Calculations on a 2D sheet of ZrSnS₂Se₂ (in-plane strain ε_xx = ε_yy = -0.5%) with optB88-vdW yield a density of states within about 0.4 eV of the Fermi level of 0.172 states/eV per atom.
Calculations on Ti_Cr (site 1 of 3) in W₅Cr₃N₈ (P3m1, No. 156) (x_Ti = 16.7%) with WC yield a density of states within about 0.4 eV of the Fermi level of 0.492 states/eV per atom, a spin polarisation near the Fermi level of 19.72 %, a net spin moment of the cell of 9.518 μB and a largest spin moment on one atom of 1.890 μB.
With DFT-r2SCAN, we obtain for Nb2TaMo5W (Cm) a density of states within about 0.4 eV of the Fermi level of 0.496 states/eV per atom and an energy of mixing from Nb2TaW6 and Nb2TaMo6 in the C2/m structure of -4.108 meV/atom.
Calculations on neutral Vac_V (site 2 of 4) in V₆WMo (Amm2, No. 38) (32-atom supercell) with DFT-r2SCAN yield a density of states within about 0.4 eV of the Fermi level of 1.247 states/eV per atom.
With DFT-PBEsol, we obtain for Sn_Ta (site 1 of 2) in HfTa₂MoC₄ (I4̄m2, No. 119) (x_Sn = 10%) a density of states within about 0.4 eV of the Fermi level of 0.337 states/eV per atom.
Calculations on Fe_Co (next to 9 Co and 3 Ir) in IrCo₅ (P6̄2m, No. 189) (1/30 substitution) with DFT-PBEsol yield a density of states within about 0.4 eV of the Fermi level of 1.269 states/eV per atom, a spin polarisation near the Fermi level of -7.12 %, a net spin moment of the cell of 48.18 μB and a largest spin moment on one atom of 2.058 μB.
Calculations on La₅Ga₂ (C2/c, No. 15) with DFT-HSE06 yield a density of states within about 0.4 eV of the Fermi level of 0.906 states/eV per atom.
Calculations on neutral S_Pt (site 1 of 5) in Pt₅SSe₈Te (P3m1, No. 156) (45-atom supercell) with rVV10 yield a density of states within about 0.4 eV of the Fermi level of 0.307 states/eV per atom.
Calculations on Y substituting for Ir (site 2 of 2) in FeIr3 (P4/mmm) (1 in 24) with DFT-r2SCAN yield a density of states within about 0.4 eV of the Fermi level of 0.892 states/eV per atom and a largest spin moment on one atom of 3.120 μB.
Calculations on La₄Si₃ (I4̄3d, No. 220) with DFT-PBEsol (remark: doubtful: the average over energy may be far from the value at the Fermi level itself, and can even change the other way) yield a density of states within about 0.4 eV of the Fermi level of 0.668 states/eV per atom.
Calculations on TaAlCo4 (F-43m) with DFT-PBEsol yield a density of states within about 0.4 eV of the Fermi level of 1.282 states/eV per atom.
With r2SCAN+SOC, we obtain for neutral V_N (next to 3 Hf and 1 Ti) in HfTiN₂ (R3m, No. 160) (28-atom supercell) a density of states within about 0.4 eV of the Fermi level of 0.379 states/eV per atom.
Calculations on Ti₄NiAg (P4/mmm, No. 123) with DFT-r2SCAN yield a density of states within about 0.4 eV of the Fermi level of 0.708 states/eV per atom, a shear modulus (Hill average) of 55.99 GPa, a Young's modulus (Hill average) of 147.4 GPa, an elastic constant C11 of 226.7 GPa, an elastic constant C12 of 67.18 GPa and an elastic constant C13 of 114.3 GPa.
With DFT-r2SCAN, we obtain for Mn_Ti (site 2 of 2) in Ti₂Ir₂Co₂ZnGa (P4̄m2, No. 115) (1/8 substitution) a density of states within about 0.4 eV of the Fermi level of 0.366 states/eV per atom, a spin polarisation near the Fermi level of 33.80 %, a net spin moment of the cell of 8.023 μB and a largest spin moment on one atom of 3.404 μB.
With DFT-PBEsol, we obtain for Rh_Nb in bcc Nb (1/32 substitution) a density of states within about 0.4 eV of the Fermi level of 1.282 states/eV per atom.
Calculations on Cr₄AuGaC₂ (P6̄m2, No. 187) with HISS yield a density of states within about 0.4 eV of the Fermi level of 0.373 states/eV per atom.
Calculations on Bi_Sb in AuSb (Pnma, No. 62) (1/16 substitution) with HISS yield a density of states within about 0.4 eV of the Fermi level of 0.300 states/eV per atom.
Calculations on As substituting for Si in MnP-type PdSi (Pnma) (1 in 16) with DFT-PBEsol yield a density of states within about 0.4 eV of the Fermi level of 0.292 states/eV per atom.
Calculations on neutral Cu_Ti in Ti₂CoCuAl₄ (R3̄m, No. 166) (32-atom supercell) with DFT-HSE06 yield a density of states within about 0.4 eV of the Fermi level of 0.371 states/eV per atom.
With DFT-r2SCAN, we obtain for CuNiIrS4 (Imma) a density of states within about 0.4 eV of the Fermi level of 0.458 states/eV per atom.
With rev-vdW-DF2, we obtain for ZrTa₃Nb₄ (P4/mmm, No. 123) a density of states within about 0.4 eV of the Fermi level of 1.489 states/eV per atom.
Calculations on neutral Si_Au in YAuSi (Pnma, No. 62) (24-atom supercell) with HSE12s yield a density of states within about 0.4 eV of the Fermi level of 0.320 states/eV per atom.
With OFR2, we obtain for Zr₅GaSn₃ (P6₃/mcm, No. 193) a density of states within about 0.4 eV of the Fermi level of 0.636 states/eV per atom.
With r2SCAN+SOC, we obtain for a neutral Nb-on-Ta antisite in TaNbC2 (P4/nmm) (32-atom cell) a density of states within about 0.4 eV of the Fermi level of 0.326 states/eV per atom.
Calculations on La3CBi (Pm-3m) with DFT-PBEsol yield a density of states within about 0.4 eV of the Fermi level of 0.745 states/eV per atom, a shear modulus (Hill average) of 39.79 GPa, a Young's modulus (Hill average) of 99.41 GPa, an elastic constant C11 of 135.2 GPa, an elastic constant C12 of 31.48 GPa and an elastic constant C44 of 33.28 GPa.
Calculations on Ba substituting for La in La2CuO4 (Cmce) (1 in 8) with DFT-r2SCAN (remark: doubtful: a missing or small moment may come from starting with too little spin, or none) yield a density of states within about 0.4 eV of the Fermi level of 0.158 states/eV per atom.
With DFT-r2SCAN, we obtain for neutral V_Ta in Ti₄TaC₄ (I4/m, No. 87) (36-atom supercell) a density of states within about 0.4 eV of the Fermi level of 0.350 states/eV per atom.
Calculations on neutral Bᵢ in Ir₇Si (Fm3̄m, No. 225) (32-atom supercell) with DFT-r2SCAN yield a density of states within about 0.4 eV of the Fermi level of 0.660 states/eV per atom.
Calculations on N_C (next to 3 Si and 1 Ta) in TaTi₂SiC₄ (P3m1, No. 156) (1/16 substitution) with HSE12s yield a density of states within about 0.4 eV of the Fermi level of 0.146 states/eV per atom.
Calculations on Nb₆SnS₈ (P3̄, No. 147) with optB86b-vdW yield a density of states within about 0.4 eV of the Fermi level of 0.341 states/eV per atom.
Calculations on neutral V_Pt (site 4 of 4) in HfPt₉Zn₂ (P4/mmm, No. 123) (24-atom supercell) with DFT-r2SCAN yield a density of states within about 0.4 eV of the Fermi level of 0.653 states/eV per atom.
Calculations on Ru_Pd (next to 6 Ge, 2 Ni and 2 Pt) in PtPd₂Ni₅Ge₈ (Pm, No. 6) (1/4 substitution) with DFT-HSE06 yield a density of states within about 0.4 eV of the Fermi level of 0.221 states/eV per atom.